We ran HSE on Ga1 Ni2 Y2 (Immm) (r²SCAN geometry, a < b < c setting) and found that its Fermi velocity averaged over the Fermi surface is 5.93 ×10⁵ m/s.
When Hf(NEt2)4 adsorbed on amorphous HfO2 with 6.7 OH per nm² (coverage 0.42 per nm², reacted: HfC16H41N4 (with H from the surface, on O)) is calculated with rev-vdW-DF2//r2SCAN+rVV10 (remark: not checked against measurements; one small patch, and a learned potential made the glass; other products may be lower), the energy of reactive adsorption from the gas phase, negative for exothermic adsorption is -1.65 eV.
We ran HSE06 ΔSCF on r2SCAN geometries on a metal with a share of the trapped electrons at an O vacancy holding one H (charge -1; with two electrons trapped on metals) in non-crystalline In–Ga–Zn oxide with [In]:[Ga]:[Zn] = 4:1:1 (remark: not checked against measurements; a learned potential made the glass; most sites may ionize in a larger cell; some sites aren't minima in HSE06; some sites include a lasting rearrangement of the glass; most sites are probably less stable than at charge +1) and found that its 1-standard-deviation spread of the In 3d XPS chemical shift over the 13 sites at which that atom is indium is 0.24 eV.
We ran rev-vdW-DF2 with spin-orbit coupling on a van der Waals stack of two oppositely oriented PtS2 monolayers in the AbC AcB arrangement (out-of-plane pressure of 8 GPa, stacking labeled bottom to top, anions in uppercase) (remark: not checked against measurements) and found that its VBM relative to the vacuum level above (at 0.20 of the way from Γ to K) is -5.632 eV, its layer-projected weight of the valence band maximum (VBM) on layer 1 from the bottom is 57 %, its layer-projected weight of the valence band maximum (VBM) on layer 2 from the bottom is 43 %, its CBM energy vs. the upper vacuum level (at 0.50 of Γ→M) is -4.841 eV, its share of the CBM partial charge density in layer 1 from the bottom is 36 % and its share of the CBM partial charge density in layer 2 from the bottom is 64 %.
When the Ni adatom on Al/Ni-terminated CsCl-type NiAl(211) (ideal cut) is calculated with GGA-PBEsol (remark: the same calculation in r2SCAN missed its lab check on pure metals' adatoms; its lowest form is Ni on Al's site plus Al adatom), the migration barrier parallel to [01-1] is 1.22 eV, the E_a of diffusion ∥ [01-1], formation energy included, stoichiometric crystal at 300 °C is 1.72 eV, the migration barrier along [01-1] relative to the lowest metastable state on the path is 0.84 eV, the height of the saddle point above the unreconstructed defect for motion along [01-1] is 0.85 eV, the energy barrier to migration at right angles to [01-1] is 0.89 eV and the E_a of diffusion ⊥ [01-1], formation energy included, stoichiometric crystal at 300 °C is 1.39 eV.
When an F atom (bonded to Si of the surface) of reacted BF3 (split into CH3BF2 (with CH3 from the slab, with no bond to the surface) and F (on Si)) on Si(111), with one CH3 on each top Si atom (coverage 0.87 per nm²) is calculated with r2SCAN on r2SCAN+rVV10 geometries (remark: other products may be lower), the ground-state q_Bader(F) is -0.88 e, the atoms-in-molecules (AIM) charge on F with the core vacancy present and its charge counted is -0.08 e and the ΔN_Bader of the adsorbate (core-hole state minus ground state, overestimates charge transfer) is 0.22.
We ran r²SCAN on polar o-ZrO2 co-doped on the cation sublattice with Y (6.25%) and Nb (6.25%) (ε = -2% (biaxial), (001) film, Zr28Y2Nb2O64 SQS supercell, uniform P reversal along the tetragonal-mediated path) (remark: not checked against measurements) and found that its polarisation switching barrier is 35.2 meV per formula unit, its energy difference between the reversed and initial states at fixed dopant positions is -3.5 meV per formula unit and its P_s = ΔP/2 along the c axis is 58.3 μC cm⁻².
We ran rev-vdW-DF2 on the reaction dmbd* → CH3C(CH)C(CH2)CH3* + H* on Ru(10-15) (dmbd: 2,3-dimethylbutadiene) and found that its C-H bond length in the transition state (breaking bond) is 1.75 Å, its magnitude of the imaginary vibrational wavenumber at the saddle point, slab kept rigid is 821 cm-1, its net Bader charge of the adsorbate at the transition state is -0.48 e and its ZPE difference between transition state and initial state is -0.17 eV.
When an inhibitor layer of isopropanol (bound by iPrOH + OH* → C3H7O* + H2O) on SiOCH model surface of methylated a-SiO2 (2.8 Si-CH3/nm², 1.4 OH/nm²) (1.45 nm² supercell) is calculated with r2SCAN+rVV10 (remark: this method missed its lab check on layers' densities and losses; another form might fill its gaps; one patch of a glass that a learned potential made; the slab may have a lower form; this layer may not form), the saturation uptake per unit area, until sites run out or further molecules gain over 0.5 eV less than the first is 0.7 molecules per nm².
We ran GGA-PBEsol on V2H (I41/amd) (r2SCAN structure) and found that its Fermi velocity averaged over the Fermi surface is 4.05 ×10⁵ m/s.
We ran ωB97X-D3(BJ) on gaseous SiH2(OH) (name: dihydrido(hydroxo)silicon) and found that its Hirshfeld charge of the silicon atom is 0.28 e, its partial charge (Hirshfeld) per terminal H on the central Si is -0.07 e, its q_Hirshfeld(OH) is -0.13 e, its Hirshfeld spin population on the Si atom is 0.77, its unpaired spin population on each terminal H of the central Si from Hirshfeld analysis is 0.06 and its Hirshfeld ρ_s(OH ligand) is 0.10.
We ran HSE06 (partly with r2SCAN force constants) + T-matrix and Boltzmann transport on a Sr substitutional on Si in 4H-carborundum (polytype 4H, cubic (k) Si site, charge state -2, N_def = 1E20 cm^-3, direction-averaged, carrier scattering of phonons omitted) (remark: the same calculation in r2SCAN missed its lab check on dopants that give free carriers; the defect's scattering is probably a little low; may not be converged in the phonon mesh; from a small supercell, whose images affect the defect strongly) and found that its κ_L (300 K, boundary MFP 20 nm) is 24.8 W/m·K, its κ_L (300 K, boundary MFP 100 nm) is 51.6 W/m·K and its κ_L (300 K, boundary MFP 1000 nm) is 80.5 W/m·K.